Calculated properties

substitutional W at the In site with added H near the interface between amorphous Al2O3 and bixbyite In2O3(001), site in bixbyite In2O3, depth 3.7 Å, origin at interface 1 | HSE (remark: one site in one model; the passivant doesn't stay bonded at the defect; this method missed its lab check) | (+4/+3) charge-transition level measured from the valence-band top of bixbyite In2O3: 2.09 eV